Compound & Case & Functional & Remark & C-H distance at the transition state (a bond that the reaction forms) [Å] & C-H distance at the transition state (a bond that the reaction breaks) [Å] & Lower bound on the transition state's imaginary frequency [cm-1] \\
\hline
4H-SiC(000$\bar{1}$):H (1 H per top C) & etch step (*Si)3CH + CF3(g) → (*Si)3C• + CHF3(g) (CF3• taking H), lateral cell size: 0.98 nm² & r²SCAN+rVV10 & on the hexagonally stacked one of this polytype's two terraces & 1.49 & 1.24 & 831 \\